Task: estimate the PET-OMat-S (machine-learned potential) result for RuIr (11-20) [No. 187] (film 8.1 angstroms in thickness).
Answer: E_surf 3.10 J/m2

Task: estimate the DFT (PBE) result for antifluorite Be2B (311) (film 11.0 angstroms in thickness).
Answer: E_surf 3.01 J/m2

Task: estimate the PET-OMAD-S (machine-learned potential) result for the (11-20) surface of Pb2SSe [R-3m] (6.5 Å film).
Answer: E_surf 0.63 J/m2

Q: What does PET-OMAD-S (machine-learned potential) give for the (110) surface of LaH3 [Fm-3m] (7.9 Å film)?
A: The E_surf is -0.51 J/m2.